First-principles data

Q: What does LAK on r²SCAN geometries give for a Ga atom (bonded to 4 O; 3.29 Å from the defect) at interstitial H (charge -1; as a hydroxyl; nearest metals Zn at 2.6 Å, In at 2.7 Å, In at 2.7 Å, Ga at 3.0 Å and Ga at 3.3 Å) in InGaZnO$_{4}$ (amorphous, low density, 5.24 g/cm³) (remark: such values missed their lab check; a learned potential made the glass; metals trap two of the electrons, and in HSE06 such forms are almost never as stable as charge +1; includes a lasting rearrangement of the glass)?
A: The C_Q(⁷¹Ga) is -14.8 MHz.